DFT results

Fe6Ga6Hf (space group Immm), neutral vacancy on the gallium sublattice (V_Ga) (site 3 of 3), supercell of 26 atoms
functional: r²SCAN
average outward displacement of the defect's nearest neighbors: -0.050 Å
largest displacement of a host atom: 0.096 Å